AlAsSiS, In_{Al} center in a sheet, sublattice concentration 1/12; HSE12s (remark: doubtful); CBM depth below vacuum 3.86 eV
TlO3Cl (11-20) in No. 160, thickness t = 6.0 Å; GGA-PBEsol; CBM depth below vacuum 2.31 eV
Ag2CdSiSeTe3 (010) in No. 8, thickness t = 8.8 Å; r2SCAN+D3(BJ); CBM depth below vacuum 4.27 eV
SnPo (110) in No. 216, thickness t = 5.1 Å; HSE12 (remark: doubtful: this k-mesh is coarse for a metal); CBM depth below vacuum 3.48 eV
BiSbTe3 in No. 160, nanosheet, 2 ML; HSE06 hybrid DFT (remark: doubtful); CBM depth below vacuum 4.30 eV
Ga4Se3S in No. 26, nanosheet, 1-layer slab; r2SCAN-L (remark: doubtful); CBM depth below vacuum 3.69 eV
AlGeTe3, sheet; mBEEF; CBM depth below vacuum 4.11 eV
NaMoF6 (001) in No. 225, thickness t = 8.4 Å; GGA-PBEsol; CBM depth below vacuum 5.30 eV